Cl at the Σ5 (310)[001] symmetric tilt grain boundary in bcc W, substituting for W, 1.26 solute atoms per nm²
functional: PBEsol + Landauer transport
remark: the same calculation in r2SCAN missed its lab check on pure metals' clean boundaries; may not be converged
change in specific resistance relative to the clean grain boundary: 0.21 fΩ m²
RA product: 1.24 fΩ m²
electron reflection coefficient R (mean): 54.1 %
area-normalized Landauer conductance: 0.4367 ×10¹⁵ S/m²

fcc Rh Σ9 (221)[1-10] symmetrical tilt grain boundary containing Co, substituted for Rh, areal solute concentration 2.31 atoms/nm²
functional: PBEsol + Landauer transport
remark: the same calculation in r2SCAN missed its lab check on pure metals' clean boundaries; the functionals differ widely on the added resistance; what a magnetic solute adds depends strongly on the functional; may not be converged
change in specific resistance relative to the clean grain boundary: 0.011 fΩ m²
RA product: 0.418 fΩ m²
electron reflection coefficient R (mean): 48.4 %
area-normalized Landauer conductance: 1.157 ×10¹⁵ S/m²